DFT results

When IrPt2Sn4 (R-3m) is calculated with r2SCAN meta-GGA, the optical dielectric constant (real part, 633 nm) is -0.43 and the imaginary dielectric function ε2(633 nm) is 14. We ran r2SCAN meta-GGA on monoclinic Zn2P2S7 (C2) and found that its EFG tensor eigenvalue Vzz for Zn is -2.60 ×10²¹ V/m², its asymmetry parameter of the electric field gradient at Zn is 0.93, its Zn NQCC (absolute value) is 7.67 MHz, its highest zero-field quadrupole resonance frequency of the Zn nuclei is 2.05 MHz, its EFG tensor eigenvalue Vzz for P is -3.08 ×10²¹ V/m² and its asymmetry parameter of the electric field gradient at P is 0.81. We ran r²SCAN+U on tetragonal RbInNpCl6 (P4_2nm) and found that its average Bader charge of Rb is 0.89 e, its average Bader charge of In is 0.86 e, its average Bader charge of Np is 2.36 e and its average Bader charge of Cl is -0.68 e. Measurements on Pd4S (P-421c) find a density of 10.27 g/cm³ (single crystal, 298 K). We ran r2SCAN meta-GGA on tetragonal Pd4S (P-42_1c) and found that its G is 39.2 GPa, its Young's modulus is 109 GPa, its Poisson's ratio ν is 0.38, its density is 10.2 g cm⁻³, its B is 157 GPa and its AU is 0.18. When monoclinic Sc20Si12C (P2/m) is calculated with r2SCAN meta-GGA, the NN Sc–C separation is 2.28 Å and the NN Sc–Si separation is 2.72 Å. When monoclinic NaSr4F10 (C2/m) is calculated with r2SCAN meta-GGA, the E_above_hull is 14 meV/atom, the cohesive energy is 4.91 eV/atom and the density is 4.01 g cm⁻³. When orthorhombic NbCrB (Pnma) is calculated with r2SCAN meta-GGA, the lightness (L*) is 79, the CIELAB a* (+ red, − green) is -1, the CIELAB b* is 2 and the C* is 2. When orthorhombic Rb2PtPo2 (Immm) is calculated with r²SCAN+rVV10, the calculated band gap is 0.81 eV. When tetragonal Ca2MgPd3Ga4 (P-4m2) is calculated with r2SCAN meta-GGA, the formation energy per atom is -0.64 eV/atom. When trigonal NaLaEuF6 (P3) is calculated with r2SCAN meta-GGA, the electron m* (∥ c) is 23 m0. We ran r2SCAN meta-GGA on Ba2MgAg (Cmcm) and found that its unscreened intraband plasma energy is 2.94 eV, its minimum Drude plasma frequency over polarization directions is 2.88 eV, its lowest plasmon excitation energy is 7.80 eV, its localized surface plasmon resonance quality factor −ε1/ε2 at 633 nm is 0.48, its solar-weighted absorptance of an optically thick sample is 37 % and its light transmittance τv of a 10 nm layer is 36 %. When orthorhombic BaAg10Ga2 (Fmmm) is calculated with r2SCAN meta-GGA, the intraband plasma frequency is 4.83 eV, the rms electron group velocity at EF is 7.79 ×10⁵ m/s, the ρ·λ is 17.3 ×10⁻¹⁶ Ω m², the min. plasma freq. is 4.14 eV, the maximum plasma energy ħω_p is 5.20 eV and the product of bulk resistivity and mean free path (ρ0λ) along the optimal axis is 15.0 ×10⁻¹⁶ Ω m². When monoclinic C11H10AgN3O3 (P2/c) is calculated with r²SCAN+rVV10, the calculated smallest valence-to-conduction band separation at the same k-point is 2.89 eV. When cubic Y4NiAl (F-43m) is calculated with r2SCAN meta-GGA, the abs. cross section per particle volume (small sphere in water, 400–700 nm) is 16 μm²/μm³ and the abs. cross section per particle volume (small sphere in water, 700–1350 nm) is 5.8 μm²/μm³. We ran r2SCAN meta-GGA on Ca2PtIrN2 (Pmmm) and found that its cell volume per atom is 16.7 Å^3/atom. When orthorhombic Y3ScIn (Cmcm) is calculated with r2SCAN meta-GGA, the interstitial electron count per f.u. is 0.20.